| Compound | Space group | Method | Unscreened plasma energy of free electrons [eV] | Lowest plasmon [eV] | Interband onset [eV] | Width of clear window above plasmon [eV] | Sunlight absorbed by an opaque piece [%] | Daylight through a 10 nm film [%] |
|---|---|---|---|---|---|---|---|---|
| Rb3Pb4F12 | Im-3 | DFT (r2SCAN) | 1.92 | 1.18 | 4.97 | 3.78 | 82 | 99 |